Calculated properties

r²SCAN+rVV10 predicts that Mo(CO)6 adsorbed on a full inhibitor layer of butylphosphonic acid (bound by BuPO3H2 → PC4H10O3* + ½ H2; 5.6 per nm²), less one molecule per cell, on clean TiN(100) (simulation cell cross-section 1.78 nm²) (remark: not checked against measurements; its electronic state is in doubt) has an E_ads of the molecule (negative = bound) of -0.58 eV. ωB97M-V//r²SCAN+rVV10 predicts that HfCl4 adsorbed on a full inhibitor layer of butanethiol (bound by BuSH + OH* → C4H9S* + H2O; 3.8 per nm²) on OH-terminated monoclinic HfO2(-111) (2.3 terminal and 2.3 bridging OH nm⁻²) (simulation cell cross-section 1.31 nm²) (remark: not checked against measurements; it binds more strongly between the inhibitors) has an E_ads of the molecule (negative = bound) of -1.25 eV. optB88-vdW//r²SCAN+rVV10 gives dimethylbis(methylcyclopentadienyl)hafnium adsorbed on a full inhibitor layer of aniline (bound by aniline → C6H6N* + ½ H2; 5.4 per nm²) on clean (111) surface of copper (simulation cell cross-section 1.48 nm²) (remark: not checked against measurements) an E_ads of the molecule (negative = bound) of -0.69 eV. r²SCAN+rVV10 predicts that bis(cyclopentadienyl)dimethylhafnium adsorbed on a full inhibitor layer of butanethiol (bound by BuSH → C4H9S* + ½ H2; 6.1 per nm²), less one molecule per cell, on bare W(110) (1.48 nm² cell) (remark: not checked against measurements; the reference layer relaxed to a lower form) has an E_ads of the molecule (negative = bound) of -0.58 eV.